[r2SCAN meta-GGA] CoPt2S4 [Imma], neutral Pt vacancy, site 4e at 0 0.25 0.63, Pt-rich: defect formation energy = 0.6 eV